compound & space group & system & functional & remark & result \\
\hline
RhAl & Pm-3m & dissolved Ga, rich limits set by the pure elements or spontaneous vacancies, ignoring other compounds & optB86b-vdW on r2SCAN geometries & the same calculation in r2SCAN missed its lab check; this route is in doubt & Rh-rich equilibrium activation enthalpy of diffusion via V_Rh, with its most stable site as the zero of energy 9.04 eV; equilibrium E$_a$ for Rh-vacancy-assisted diffusion from the ground-state site, Al-rich 3.84 eV \\
orthorhombic RhSi & Pnma & vanadium impurity atoms dissolved, rich limits set by the pure elements or spontaneous vacancies, ignoring other compounds & RPBE on r2SCAN geometries & the same calculation in r2SCAN missed its lab check; this route is in doubt & Rh-rich equilibrium activation enthalpy of diffusion via V_Rh, with its most stable site as the zero of energy 6.15 eV; equilibrium E$_a$ for Rh-vacancy-assisted diffusion from the ground-state site, Si-rich 3.61 eV \\